First-principles data

Compound, Case, Method, Remark, E − E(N on surface) [eV]
interstitial N in the Rh(100) subsurface, "least tightly bound of 3 adsorbed N per cell (5.2 per nm²), incorporated at its most favorable site up to 2.15 Å into the slab, with the others kept on the surface", BEEF-vdW on rescaled rev-vdW-DF2 geometries, the same calculation in rev-vdW-DF2 missed its lab check on pure metals, 1.15